When the reaction C2H5* + H* → C2H6(g) (recombinative desorption) at two bonded surface atoms (In-C2H5 and Sb-H) on InSb (110) surface, otherwise clean (1.80 nm² slab cell) is calculated with r²SCAN+rVV10, the C-H distance at the transition state (a bond that the reaction forms) is 1.68 Å, the In-C distance at the transition state (a bond that the reaction breaks) is 2.37 Å, the Sb-H distance at the transition state (a bond that the reaction breaks) is 2.02 Å and the lower bound on the transition state's imaginary frequency is 1113 cm-1.